amorphous InGaZnO4, O atom (bonded to 2 In and 1 Ga; to 3 In and 1 Ga without the defect; 2.80 Å from the defect) at interstitial H (charge -1; as H on metal; nearest metals In at 1.7 Å, Ga at 1.9 Å, Ga at 2.9 Å, In at 3.4 Å and In at 3.5 Å) by HSE06 on r2SCAN geometries (remark: such values missed their lab check; a learned potential made the glass; usually not the lowest form at this charge) → quadrupole coupling C_Q of ¹⁷O 4.83 MHz
gaseous RuMeF2, name: difluoro(methyl)ruthenium by r2SCAN-D4//ωB97X-D3(BJ) (remark: not checked against measurements; a ground state's spin is unsure) → adiabatic ionization energy 9.29 eV
zinc-blende InP (F-43m), Bi on P's site, neutral by PBEsol → distance from Bi to In (the 4 nearest In) 2.79 Å, stretching force constant between Bi and In (the 4 nearest In) 6.2 eV/Å²
Cr on Mo's site beside O on S's site in free-standing monolayer 2H-MoS2 by r2SCAN+rVV10 (remark: not checked against measurements) → formation energy when neutral (from bcc Cr, O2 gas, bcc Mo and α-S) -0.16 eV
S substituting for Ru at the Σ5 (210)[001] symmetric tilt grain boundary in CsCl-type RuAl, one solute atom per 1.19 nm² by PBEsol (remark: not checked against measurements) → Rice-Wang change in the work of separation per solute atom (negative if embrittling) (solute at its most stable site on either fracture surface) -1.36 eV
a free-standing (010) film of 6 cation layers cut from monoclinic (P21/c) ZrO2, with 1 HF taken up on each face per 27 Å² cell by one-shot HSE06 on r2SCAN+rVV10 orbitals and geometries (remark: not checked against measurements; sensitive to the arrangement of H; the k-mesh can miss a band edge) → ionisation energy (mean of both faces) 8.63 eV, electron affinity (mean of both faces) 3.08 eV, calculated band gap (counting any surface states) 5.55 eV
Ag substituting for one Al atom at a depth of 5.3 Å in Al-terminated Al₃Ta(110) by r2SCAN+rVV10 on rescaled rev-vdW-DF2 geometries (remark: the same calculation in rev-vdW-DF2 missed its lab check on pure metals) → substitution energy (Ag taken from solid Ag, Al returned to solid Al) 1.15 eV
the reaction Pt(CH2CHCH2)2(g) + SiH4(g) → PtSi(s) + 2 CH3CHCH2(g) + H2(g) by rev-vdW-DF2 (remark: this method missed its lab check, putting depositions too far uphill) → electronic reaction energy -3.43 eV, reaction free energy with each gas at 1 bar (200 °C) -4.09 eV, reaction free energy with each gas at 1 bar (300 °C) -4.25 eV, reaction free energy with each gas at 1 bar (400 °C) -4.41 eV